Calculated properties

Task: estimate the r²SCAN result for niobium(III) nitride (Fm-3m) ([210] tensile deformation with full transverse and shear relaxation) (remark: in r2SCAN the structure is unstable, or nearly so, even before it's strained).
Answer: strain energy at 1% tensile strain 1.0 meV/atom, strain energy at 2.5% tensile strain 6.1 meV/atom, strain energy at 3.8% tensile strain 13.7 meV/atom, strain energy at 4.4% tensile strain 18.2 meV/atom, strain energy at 5% tensile strain 23.2 meV/atom and strain energy at 6.2% tensile strain 34.3 meV/atom

Q: What does RPBE//r2SCAN+rVV10 give for the ligand transfer F* + Hhfac → hfac* + HF, which hands hfac to the added Al atom (originally bonded to 5 F) on AlF3/α-AlF3(01-12) with one AlF3 unit added (1.92 nm² surface cell) (remark: not checked against measurements; the product has a lower form)?
A: The E_rxn, isolated reactants to isolated products is 1.65 eV and the energy of the desorbed gaseous product relative to its adsorbed state is -0.12 eV.

Task: estimate the HSE06 result for interstitial B in C (Fd-3m) (net spin 0 μB at charge -1 and 1 μB at charge -2, in a metastable form at charge -1) (remark: the same atoms are lower as another defect).
Answer: mass-weighted atomic displacement between the relaxed -1 and -2 charge states 0.76 amu^½ Å and max. atomic displacement, -1/-2 0.10 Å

Task: estimate the HSE06 on r2SCAN geometries result for an O atom (bonded to 2 In and 2 Zn; 2.84 Å from the defect) at interstitial H (charge +1; as a hydroxyl; nearest metals In at 2.5 Å, Zn at 2.6 Å, In at 2.6 Å, Zn at 2.7 Å and Zn at 2.8 Å) in a-InGaZnO (In:Ga:Zn = 2:1:3) (remark: such values missed their lab check; a learned potential made the glass).
Answer: C_Q(¹⁷O) -3.49 MHz

Q: What does r²SCAN give for an unsupported (100) film with a thickness of 1.1 nm, made of copper dialuminide (I4/mcm) (11-layer slab, Al-terminated on both sides, outermost Al–Al interlayer spacing 1.09 Å before relaxation, ordered F adlayer on the top surface at 3.5 atoms/nm²) (remark: not checked against measurements; partly reconstructed from the ideal cut)?
A: The adsorption energy per F atom relative to ½ F2 (negative = bound, no ZPE) is -4.73 eV.

Q: What does PBEsol ΔSCF on r2SCAN+rVV10 geometries give for an N atom (in C11H22HfN3; bonded to 2 C and Hf, and to Si of the surface; one of 2 alike) of reacted HfCp(NMe2)3 (split into C11H22HfN3 (on N and Si) and H (on N)) on bare β-Si3N4(0001) (coverage 0.67 per nm²) (remark: not checked against measurements; the surface is metastable, as it has a lower form; other products may be lower)?
A: The core-level shift of N 1s, referenced to N bonded to 2 C and Hf in isolated HfCp(NMe2)3, mean of 3 such atoms is 1.71 eV.

Q: What does LDA give for tetragonal (P42/nmc) Hf0.5Zr0.5O2 with Si on 3.12% of the cation sites and Ce on 3.12% of the cation sites (stress-free, one quasi-random Hf15Zr15SiCeO64 cell) (remark: not checked against measurements; the tetragonal cell is distorted, and is tetragonal only on average)?
A: The calculated E_gap (counting any defect levels) is 2.29 eV.

Q: What does RPBE on r2SCAN geometries give for an extra Pd atom in amorphous W36Si14N50 (relaxed from the largest voids, mean over sites) (remark: not checked against measurements; a learned potential made the glass; an estimate, as the glass settled further at some sites)?
A: The solution energy with respect to elemental bulk Pd is 0.72 eV.

Q: What does ωB97X-D3(BJ) give for the gas-phase ligand exchange Ir(cod)Cp + AlCl3 → Ir(cod)Cl + AlCpCl2 (cod: 1,5-cyclooctadiene)?
A: The length of the new iridium–chlorine bond in the first reaction product is 2.29 Å, the Mayer bond order of the first product's new iridium–chlorine bond is 0.84, the Hirshfeld charge of Ir in the first product is 0.24 e, the Al-C bond length in the second product (bond formed by the reaction) is 2.19 Å, the Al–C Mayer bond order in the second product (new bond) is 2.18 and the Al Hirshfeld charge (product 2) is 0.46 e.

Q: What does PBEsol give for substitutional Nb on the Pt site at the 1/2⟨110⟩ edge dislocation in platinum (Fm-3m) (b = 1/2⟨110⟩, line direction ⟨112⟩, slip plane (111), defect spacing of 9.6 Å along the line)?
A: The bulk value of the shortest Nb bond length is 2.74 Å and the Löwdin charge of Nb in the bulk is 0.21 e.

Task: estimate the PBEsol on HSE06 geometries result for V_B–C_B in h-boron nitride (at the measured lattice, charge -1, spin 1/2, about Cs symmetry, nucleus: N with 3 B at 1.44 to 1.50 Å, 2.47 Å from the atom with the most spin).
Answer: isotropic ¹⁴N hfcc 8.94 MHz, dipolar hyperfine coupling T of ¹⁴N (A∥ = A_iso + 2T) 1.35 MHz, quadrupolar coupling constant CQ for nitrogen-14 0.20 MHz and ∫(ρ↑ − ρ↓) dV over the atom's Voronoi cell 0.022 electrons

Q: What does HISS give for an oxygen vacancy close to the Si(001)–SiO2 interface in structural model 2 (a-SiO2 side of interface 1, d = 5.2 Å) (remark: one site in one model; one charge is only metastable; the same calculation in HSE06 missed its lab check)?
A: The +2/0 trap level above the silicon valence band edge is -0.38 eV and the +1/0 trap level above the silicon valence band edge is -1.43 eV.

Q: What does HSE06 on r2SCAN geometries give for a Ga atom (bonded to 4 O; 2.41 Å from the defect) at interstitial H (charge +1; as a hydroxyl; nearest metals Ga at 2.4 Å, Zn at 2.4 Å, Ga at 3.0 Å, Zn at 3.1 Å and Zn at 3.5 Å) in amorphous Ga-Zn mixed oxide with a molar Ga-to-Zn ratio of 1:1 (remark: such values missed their lab check; a learned potential made the glass; the sign means little, as η is near 1)?
A: The NQCC C_Q for Ga-71 is 17.1 MHz.

Task: estimate the HSE06 result for a B_In center in ordered In0.25Al0.75P (P-43m) (ordered alloy, chemical potentials referenced to the elemental phases) (remark: not checked against measurements).
Answer: defect formation energy E^f for a mid-gap Fermi level 1.24 eV, favoured charge state with the Fermi energy at the middle of the band gap 0.00 e and formation energy in the 0 charge state with the Fermi level at the valence band maximum 1.24 eV

Task: estimate the ωB97M-V/C-PCM//B3LYP-D4 result for the aqueous cleavage of the Si-H bond of Si(SiH3)(OH)2-H (a cluster model of silicon) by NH2O⁻ (3 further explicit waters, etchant at 1 mol/L, associative path) (remark: this method missed its lab check; the change with temperature is unreliable; a lower path may exist).
Answer: log10 of the pseudo-first-order Eyring rate constant per bond in s⁻¹ at 80 °C and 1 mol/L etchant 3.4

Q: What does r2SCAN-D4//ωB97X-D3(BJ) give for the product complex of the gas-phase protolysis Co(Me-amd)2 + HI → Co(Me-amd)I + HMe-amd (quartet; HMe-amd: N,N'-dimethylacetamidine, Me-amd: N,N'-dimethylacetamidinate) (remark: not checked against measurements)?
A: The ΔH(298 K) relative to separated reactants is -174.8 kJ mol⁻¹.

Q: What does HSE06 ΔSCF on r2SCAN+rVV10 geometries give for an N atom (in C2H6N; bonded to 2 C, and to Si of the surface) of reacted ZrCp(NMe2)3 (split into C9H17FN2Zr (with F from the slab, with no bond to the surface) and C2H6N (on Si)) on α-cristobalite-type SiO2(101) with a surface fluorine concentration of 4.9 × 10¹⁸ atoms m⁻² (adsorbed at a surface density of 0.61 × 10¹⁴ per cm²) (remark: not checked against measurements; other products may be lower)?
A: The nitrogen 1s core-level binding-energy shift relative to gas-phase CpZr(NMe2)3 N bonded to 2 C and Zr, averaged over 3 atoms is 1.80 eV.

Task: estimate the RPBE on rescaled r2SCAN geometries result for the In_Ag–Ni_Ag defect pair in metallic silver (Fm-3m) (108-site cell, d_pair = 5.03 Å, site-to-site distance 5.03 Å, 2 host neighbors in common) (remark: the same calculation in r2SCAN missed its lab check on indium's pairs in Cu and Ag; may not be converged with the k-mesh).
Answer: binding energy (positive for attraction) -0.013 eV

Q: What does ωB97X-D3(BJ) give for the gas-phase abstraction Ta((CH3)3CN)(N(CH3)2)3 + CH3 → Ta((CH3)3CN)(CH3NCH2)(N(CH3)2)2 + CH4?
A: The Hirshfeld charge of Ta in the first product is 0.68 e, the C-H bond length in the second product (bond formed by the reaction) is 1.10 Å, the C–H Mayer bond order in the second product (new bond) is 1.00 and the C Hirshfeld charge (product 2) is -0.17 e.

Q: What does TASK give for the C-for-Si substitution in the near-interface region of the Al2O3/4H-SiC(0001) stack (C-coordinated site (CN = 4) in 4H-SiC, d = 0.6 Å from interface 2, (000-1) C face in contact with Al2O3) (remark: one site in one model; includes a wider rearrangement of the stack; the same calculation in HSE06 missed its lab check)?
A: The (+2/+1) charge transition level above the VBM of 4H-SiC is 1.31 eV and the (+1/-1) charge transition level above the VBM of 4H-SiC is 1.03 eV.

Q: What does ωB97M-V//ωB97X-D3(BJ) give for the gas-phase ligand exchange MgCp2 + AlCl3 → MgCpCl + AlCpCl2 (remark: not checked against measurements)?
A: The ΔH of reaction at 298 K is 5.0 kJ mol⁻¹, the reaction Gibbs free energy (T = 100 °C, p = 1 bar) is -3.9 kJ mol⁻¹, the reaction Gibbs free energy (T = 200 °C, p = 1 bar) is -6.3 kJ mol⁻¹, the reaction Gibbs free energy (T = 300 °C, p = 1 bar) is -8.6 kJ mol⁻¹ and the reaction Gibbs free energy (T = 400 °C, p = 1 bar) is -11.0 kJ mol⁻¹.

Q: What does r²SCAN give for diffusion of the pair of substitutional Al and a vacancy on Si sites along the (112)[1-10] symmetric tilt grain boundary in C11b WSi2 (remark: not checked against measurements)?
A: The migration barrier Em, [1-10] direction is 2.18 eV, the migration barrier Em, [11-1] direction is 2.84 eV, the lowest-direction migration energy relative to bulk is 1.51 eV and the migration barrier in the easiest direction minus the bulk's, plus the segregation energy is -0.09 eV.

Q: What does r2SCAN+rVV10 give for a wurtzite Al0.67Sc0.33N(0001) film sandwiched between two Mo(110) electrodes under short-circuit boundary conditions (8 cation planes thick, ordered alloy with zigzag chains of the rarer cation, bcc Mo strained to fit the film, single domain, with Y in place of all the outermost cations at its top interface, polarized away from the top interface) (remark: the same calculation in HSE06 missed its lab check; carriers spilled into the film in r2SCAN+rVV10, so barriers and fields reflect a pinned band edge, not the interface)?
A: The electron Schottky barrier height with polarization pointing away from the interface is -0.44 eV, the φBn at the interface where P points from the film into the electrode is 1.59 eV, the Φp (P pointing away from the interface) is 3.83 eV and the hole Schottky barrier height with polarization pointing toward the interface is 1.81 eV.

Q: What does r2SCAN with a full core hole give for an O atom (neighbours In at 2.09 Å (which has 5 O), Zn at 2.15 Å (4 O), Zn at 2.16 Å (5 O), In at 2.26 Å (6 O)) in a-InGaZnO (In:Ga:Zn = 5:1:6) (sample 5, generated by quenching, no defect introduced, smeared by 1 eV, energy axis anchored to the peak position measured for ZnO) (remark: such values missed their lab check; a learned potential made the glass)?
A: The rising-edge energy at 0.25 Mb in the O K-edge absorption spectrum is 530.86 eV, the intensity-weighted mean energy of the O K-edge absorption (528–548 eV) is 538.12 eV, the energy of the 1st of 4 peaks in the oxygen K-edge X-ray absorption spectrum is 533.5 eV, the energy position of oxygen K-edge XANES peak 2 of 4 is 538.1 eV, the oxygen K-edge NEXAFS peak position (3rd peak out of 4) is 540.0 eV and the O K-edge NEXAFS peak position (4th of 4) is 544.0 eV.